Compound & Symmetry & Method & Remark & Effective mass of electrons [m0] \\
\hline
In$_{4}$SSe$_{2}$Te & P3m1 & vdW-DF-cx & doubtful: the gap is so narrow that the bands may be inverted & 0.06 \\
InSbSe$_{2}$Te & R3m & PBE+D3(BJ) & doubtful: the gap is so narrow that the bands may be inverted & 0.20 \\